Simulation summary

| Compound | Case | Theory | Remark | Result |
|---|---|---|---|---|
| nitrided 4H-SiC/SiO₂ stack with (0001) and (000-1) interfaces | C atom (bonded to 1 O at 1.43 Å and 3 Si at 1.91 to 1.95 Å; 3.1 Å from the defect's centre; 0.8 Å into the 4H-SiC from the interface at the C face (000-1) of 4H-SiC) at interstitial H (charge +1; 0.1 Å into the amorphous SiO2 from the interface at the C face (000-1) of 4H-SiC) in a stack | r²SCAN ΔSCF on HSE06 geometries | atoms' shifts narrowly missed their lab check; one small model of the interface | core-level C 1s binding-energy shift (relative to the same atom without the defect) 0.57 eV |
| chlorine-terminated (101) surface of α-cristobalite SiO₂ with 4.9 Cl atoms/nm² | C atom (in C2H6Ga; bonded to 3 H and Ga; one of 2 alike) of reacted GaMe3 (split into C2H6ClGa (with Cl from the slab, with no bond to the surface) and CH3 (on Si)), coverage = 0.61/nm2 | r²SCAN ΔSCF on r²SCAN+rVV10 geometries | not checked against measurements; other products may be lower | core-level C 1s binding-energy shift (relative to C bonded to 3 H and Ga in gaseous GaMe3) -0.04 eV; initial-state part of the C 1s shift (relative to C bonded to 3 H and Ga in gaseous GaMe3) 0.75 eV; final-state (screening) part of the C 1s shift (relative to C bonded to 3 H and Ga in gaseous GaMe3) -0.79 eV |